{"compound": "calcium nitride chloride", "space_group": "R-3m, no. 166", "method": "rVV10", "calculated smallest direct gap [eV]": 2.230}
{"compound": "C8H24In2N2", "space_group": "P21/c", "method": "DD-RSH-CAM", "calculated smallest direct gap [eV]": 7.793}
{"compound": "ordered Ca2Mg0.5Cd0.5PAs", "space_group": "Cm, no. 8", "system": "biaxially strained by +1% in the (001) plane, cell otherwise fixed", "method": "r2SCAN", "calculated smallest direct gap [eV]": 1.764}
{"compound": "K2CdGe", "space_group": "Cmcm", "system": "at 1 GPa", "method": "HSE06", "calculated smallest direct gap [eV]": 0.706}
{"compound": "Cs2NaSbO4", "space_group": "I-4, no. 82", "system": "external pressure of 0.5 GPa", "method": "PBEsol", "calculated smallest direct gap [eV]": 2.748}
{"compound": "CI4", "space_group": "I-42m", "system": "+1.6% uniaxial strain along [110], other dimensions held", "method": "TASK", "calculated smallest direct gap [eV]": 1.839}
{"compound": "Ga4Al3P2As5", "space_group": "Imm2", "system": "at 4 GPa", "method": "r2SCAN", "calculated smallest direct gap [eV]": 1.627}
{"compound": "Gd2S3-type Sc2O3", "space_group": "Pnma", "method": "HSE06", "calculated smallest direct gap [eV]": 4.042, "energy relative to the Pbca structure [meV/atom]": 117.9, "experiment": "Sc2O3 (Ia-3): band gap = 5.7 eV"}